Crystal	Space group	Case	Method	Result
ZrS$_{2}$	-	2D sheet	DFT (r2SCAN)	computed energy band gap 1.58 eV
Ta$_{3}$NbTi$_{2}$C$_{6}$	No. 5	-	DFT (PBE)	lattice parameter a 5.430 angstrom; b lattice parameter 9.401 angstrom; lattice constant c 5.430 angstrom; D$_{calc}$ 10.21 g/cm³; mean NN distance 2.196 angstrom; angle β between the conventional lattice vectors a and c 109.5 °
NbCu$_{2}$	No. 227	-	PET-OMat-S (machine-learned potential)	E$_{form}$ 0.10 eV/atom
ScSbSeTe$_{2}$	No. 8	-	PBE+D3(BJ)	E$_{form}$ -0.74 eV/atom
SiO$_{2}$	No. 180	(0001) biaxial strain, ε = +2%	Tersoff (force field)	ΔE vs. the undeformed cell 3.715 meV/atom; average in-plane normal stress (+ tensile, − compressive) 2.095 GPa
rhombohedral KNbO3	R3m	+1% uniaxial strain along [11-20]	CHGNet 0.3.0 (machine-learned potential)	ΔE vs. the undeformed cell -0.443 meV/atom; uniaxial stress (tension positive) -0.059 GPa
Mg$_{2}$Zn$_{2}$S$_{3}$Se	No. 156	-	DFT-LDA	volume per atom 21.3 A^3/atom
PbO	-	2D sheet, strained +1.5% along both in-plane axes	HSE06@PBE	computed lowest direct bandgap 3.531 eV